Simulation summary

Calculations on a nearest-neighbor N_{O}–N_{O} pair in wurtzite zinc oxide in P6₃mc, #186 (charge +1, spin 1/2, about C1 symmetry, nucleus: Zn with 3 O at 1.92 to 1.93 Å and 1 N at 2.11 Å, 2.82 Å from the atom with the most spin) with HSE06 (remark: this charge is never the stable one) yield a quadrupole coupling constant of ⁶⁷Zn of 40.2 MHz, an asymmetry parameter η of 0.05, a Voronoi spin population of the atom of 0.025 electrons, a net s-electron spin within the atom's projector augmented-wave sphere of 0.006 electrons, a p-projected spin magnetization within the atom's PAW sphere of 0.011 electrons and a d-orbital spin population in the atom's PAW sphere of 0.007 electrons.

Calculations on a nearest-neighbor Zn_{Ga}–N_{O} pair in IGZO in P2/m, #10 (Ga and Zn ordered in rows, charge +3, spin 1/2, on the O site with 1 Ga and 3 In at a mean 2.15 Å, about C1 symmetry, nucleus: Zn with 4 O at 1.94 to 2.19 Å, 3.01 Å from the atom with the most spin) with DD-PBE0 on HSE06 geometries yield a quadrupole coupling constant of ⁶⁷Zn of 28.2 MHz and a Voronoi spin population of the atom of 0.013 electrons.